rev-vdW-DF2//r2SCAN+rVV10 gives the reaction HfCl4 → HfCl3* + Cl* at a full inhibitor layer of methanethiol (bound by MeSH → CH3S* + ½ H2; 6.3 per nm²), less one molecule per cell, on Ru (0001), bare (1.57 nm² cell) (remark: not checked against measurements; an unconfirmed saddle; the inhibitors move aside, over an unknown barrier) a transition-state energy referenced to the reactants at infinite separation of -1.22 eV, an activation barrier relative to the adsorbed state of 0.23 eV and an inhibitor-induced shift in transition-state energy (inhibited minus uninhibited surface, each at its best site) of 1.10 eV.
scalar-relativistic r2SCAN gives a free pair of neutral chlorine and lead atoms (lowest electronic state found, spin-unrestricted) a ⟨S²⟩ at 0.3 Å of 0.75, a ⟨S²⟩ at 0.35 Å of 0.75, a ⟨S²⟩ at 0.4 Å of 0.76, a ⟨S²⟩ at 0.45 Å of 0.76, a ⟨S²⟩ at 0.5 Å of 3.76 and a ⟨S²⟩ at 0.6 Å of 3.75.
r2SCAN+rVV10 gives the band of the bend of OH bonded to two Zr (the higher in wavenumber of 2 such; 2 modes per cell) at the reacting site after the step O-H* + HfCl4 → O-HfCl3* + HCl on hydroxylated monoclinic ZrO2(-111), with 4.5 bridging OH per nm² (1.3 nm² cell) (remark: not checked against measurements; the product may have lower forms) a surface-normal component of the infrared intensity per cell of 4.2 km/mol.
HSE06 hybrid DFT predicts that the Vac_C-Vac_Si associate in beta-SiC (3C polytype, charge 0, spin 1, about C3v symmetry, nucleus: Si with 4 C at 1.83 to 1.91 Å, 1.83 Å from the atom with the most spin, mean of 3 alike) has a Voronoi atomic spin population ρ of 0.002 electrons, an integrated s spin density inside the atomic PAW sphere of -0.003 electrons, a local p-channel spin population (PAW-sphere projection) of -0.006 electrons and an atomic d spin population ρd (PAW sphere) of 0.007 electrons.
r2SCAN+rVV10 predicts that an O vacancy with added 2 H near the interface of amorphous HfO2 on monolayer WSe2 (2.0 Å into the amorphous HfO2 from interface 1) (remark: one site in one model; shallow levels aren't counted; the passivant doesn't stay bonded at the defect; a nearby site is lower; a lower state of another sort isn't counted) has a most stable charge state for EF at the valence band maximum of monolayer WSe₂ of 4 e and a lowest-energy charge state when the Fermi level is at the conduction band edge of the WSe₂ monolayer of 0.00 e.
HSE06 hybrid DFT gives an O vacancy near the interface of a SiO₂ layer on the polar faces of GaN (1.4 Å into the amorphous SiO2 from interface 2, the N face, (000-1), of GaN against SiO2, at a site bonded to 2 Si) (remark: one site in one model) a net spin magnetic moment in charge state 0 of 0.00 μB and a shortest Si···Si separation across the vacancy, charge state 0 of 2.37 Å.
HSE06 (partly with r2SCAN force constants) + T-matrix and Boltzmann transport gives the Fe_Al defect in AlAs (neutral, 5 unpaired electrons) (remark: the same calculation in r2SCAN missed its lab check; leaves out scattering by the defect's spin or reorientation) a lattice thermal conductivity κL (300 K, 1e17 defects/cm³) of 100 W m⁻¹ K⁻¹, a lattice thermal conductivity at 300 K for a defect concentration of 1 × 10¹⁸ cm⁻³ of 98.7 W m⁻¹ K⁻¹, a phonon contribution to the thermal conductivity at 300 K with 1 × 10¹⁹ defects per cm³ of 88.2 W m⁻¹ K⁻¹, a lattice thermal conductivity at 300 K for a defect concentration of 1 × 10²⁰ cm⁻³ of 52.0 W m⁻¹ K⁻¹ and a κph (T = 300 K, n_def = 1 × 10²¹ cm⁻³) of 19.9 W m⁻¹ K⁻¹.
rev-vdW-DF2//r2SCAN+rVV10 predicts that the reaction [C2H3O2]H* + Ru(EtCp)2 → [C2H3O2]Ru(EtCp)* + EtCpH (Ru(EtCp)2 = bis(ethylcyclopentadienyl)ruthenium) at a full inhibitor layer of acetic acid (bound by AcOH + OH* → C2H3O2* + H2O; 3.9 per nm²), less one molecule per cell, on a-Ta₂O₅ (4.7 OH/nm²) (1.27 nm² cell) (remark: not checked against measurements; from a constrained structure, not a true saddle; one patch of a glass that a learned potential made; the slab has a lower form) has a transition-state energy referenced to the reactants at infinite separation of 1.02 eV and an activation barrier relative to the adsorbed state of 2.25 eV.
PBE0-D3(BJ)/SMD//B3LYP-D4 predicts that the reaction of the silicon oxynitride model cluster Si(OSiH₃)₃-NHSiH₃ with aqueous HF₂⁻ to break the Si–N bond (3 further explicit waters, etchant at 1 mol/L, associative path) (remark: this method missed its lab check) has a free energy of the product complex with respect to the isolated reactants at 25 °C of -7.7 kJ/mol.
r2SCAN-D4/SMD//B3LYP-D4 with no outer waters predicts that the aqueous conversion of [Y(HO2)2(OH)(H2O)3] (distorted dodecahedral, singlet, ligand bound by 2 O and 2 OH, protonated at coordinated O ×2) to [Y(HO2)2(OH)(H2O)5] (capped square antiprismatic, singlet, ligand bound by 2 O and 1 OH, protonated at O and coordinated O) (balanced by liquid water; ligand, in any protonation state: peroxide) (remark: not checked against measurements) has a standard Gibbs energy change at 25 °C of 15.1 kJ/mol.
RPBE//rev-vdW-DF2 gives the loss of one O atom from adsorbed CH₃O to the Mo(110) surface, leaving CH₃* and O* (remark: not checked against measurements) a ΔEr (each adsorbed species calculated separately) of -1.38 eV.
r2SCAN meta-GGA predicts that the Cᵢ defect in AlN (charge 0, Cs symmetry, atom: the defect's C, with 1 N and 3 Al as neighbours) (remark: the ground state's spin is unsure) has an Einstein wavenumber ν̃_E in the stiffest direction with the remaining atoms held fixed of 1127 cm⁻¹, a middle principal Einstein frequency of the atom with the rest of the lattice held fixed of 725 cm⁻¹ and a lowest vibrational wavenumber from the single-atom partial Hessian (all other atoms frozen) of 381 cm⁻¹.
RPBE on r2SCAN geometries predicts that Hg at an Pd site in a-Pd₇₈Cu₆Si₁₆ (mean over sites) (remark: not checked against measurements; a learned potential made the glass) has a substitution energy relative to bulk Hg and bulk Pd of 0.88 eV.
PBE0-D3(BJ) on r2SCAN+rVV10 geometries gives the reaction Si-OH + H2 → Si-H + H2O of one molecule with one Si-OH bond in amorphous SiO₂ with one OH group per six Si atoms (Si₃₆O₇₅H₆ model) (at one 1.6 Å bond picked for a low product, with the attacked Si bonded to 4 O, and the leaving O to 1 H and 1 Si at an angle of 118° to the bond) (remark: the glass is a bond-switching model; the highest of 2 saddles) a calculated E_LUMO − E_HOMO at Γ for the TS cell of 7.09 eV.
LDA + Kubo-Greenwood on PBEsol geometries gives randomly placed interstitial O atoms in MoSi₂ (space group No. 139) (3.2 per 100 lattice sites, atoms at rest, averaged over directions) (remark: not checked against measurements; the extrapolation to zero broadening is over 20% unsure; the cells have too few levels near the Fermi level for a sure extrapolation; the host has few or slow carriers, so it may be off severalfold) a residual electrical resistivity of 166 uOhm cm and a specific residual resistivity of the defects ρ0/c of 52 μΩ cm per % of sites.
transition-state theory with Eckart tunneling on r2SCAN-D4//ωB97X-D3(BJ) predicts that the gas-phase reaction MoCl5 + Si(OH)(OSiH3)3 → Mo(OSi(OSiH3)3)Cl4 + HCl (second reactant: a molecular model of a lone silanol; surface modeled: silica) (remark: not checked against measurements) has a log10 k at 100 °C (high-pressure limit, k in cm³ molecule⁻¹ s⁻¹) of -16.5, a log10 k at 200 °C (high-pressure limit, k in cm³ molecule⁻¹ s⁻¹) of -16.6, a log10 k at 300 °C (high-pressure limit, k in cm³ molecule⁻¹ s⁻¹) of -16.6 and a log10 k at 400 °C (high-pressure limit, k in cm³ molecule⁻¹ s⁻¹) of -16.6.